Crystal	Symmetry	Theory	Result
Ba₂Ta₆O₁₅(SeO₃)₂	C2/m, #12	r²SCAN	electron m* (∥ b) 0.47 m0; electron effective mass along a direction 4° from [100] 1.8 m0; electron effective mass at 4° from the normal to the ab plane 3.4 m0
Cs₃KTe₂	P-4m2, #115	r²SCAN+rVV10	me* (∥ ab) 0.33 m0; electron effective mass along the c axis 0.34 m0
Ba₃InSe₄Cl	I4/mcm, #140	r²SCAN+rVV10	me* (∥ ab) 0.53 m0; electron effective mass along the c axis 0.47 m0
KBa2PuO6	P21/c	r²SCAN	electron m* (∥ b) 23 m0; electron effective mass at 5° from the normal to the ab plane 47 m0
Rb₂Co₃Se₄	Fmmm, #69	r²SCAN+rVV10	electron effective mass along a 0.85 m0; electron m* (∥ b) 2.2 m0; electron effective mass along the c axis 14 m0
BaSr₂In₆O₁₂	P-6, #174	r²SCAN	me* (∥ ab) 0.29 m0; electron effective mass along the c axis 0.25 m0
C₁₉H₁₆N₂OS	P1, #1	r²SCAN+rVV10	electron effective mass along a 1.5 m0; electron effective mass perpendicular to the ac plane 21 m0
NiP₂S₆	C2, #5	r²SCAN+rVV10	electron effective mass along a direction 5° from [100] 0.74 m0; electron m* (∥ b) 1.4 m0; electron effective mass at 5° from the normal to the ab plane 1.6 m0